## V4WRu in Cmmm, -1% biaxial strain in the (001) plane
hybrid DFT (HSE06) results
calculated VBM–CBM gap: 0.00 eV

## La2Rh3Ge in R-3m
DFT-PBEsol results
average DOS within approximately ±0.2 eV of the Fermi level: 0.519 states/eV per atom
VRH shear modulus G: 37.00 GPa
isotropic Young's modulus in the Voigt–Reuss–Hill (VRH) scheme: 101.8 GPa
c11: 217.0 GPa
c12: 72.67 GPa
c13: 101.1 GPa

## MgPdO3 in P6322
DFT-PBEsol results
lowest zone-centre optic mode frequency (negative when imaginary): 161.4 cm⁻¹
relative permittivity εr (electronic contribution, averaged over directions): 6.359
direction-averaged n(0): 2.522

## CdGa4Bi4Te in R3m, +3% biaxial strain in the (11-20) plane, other dimensions held
DFT-PBEsol results
E(ε) − E(0): 16.47 meV per atom
average in-plane normal stress (+ tensile, − compressive): 2.513 GPa

## ZnV2O6 in Amm2, at 2 GPa
DFT (r2SCAN) results
volume change: -2.644 %

## Hf2ZrSe2Te4 in P3m1, -1.6% uniaxial strain along [11-20]
rVV10 results
lowest zone-centre optic mode frequency (negative when imaginary): 17.27 cm⁻¹

## Ga4AlBN6 in R3
PET-OMAD-S (machine-learned potential) results
heat of formation: -0.75 eV per atom

## TiTaPtAl3 in Amm2
DFT-PBEsol results
average DOS within approximately ±0.2 eV of the Fermi level: 0.463 states/eV per atom
VRH shear modulus G: 74.26 GPa
isotropic Young's modulus in the Voigt–Reuss–Hill (VRH) scheme: 193.1 GPa
ħω_p (directional average): 3.990 eV
(ρλ)_avg over directions: 15.29 10⁻¹⁶ Ω m²
Poisson's ratio (Hill): 0.300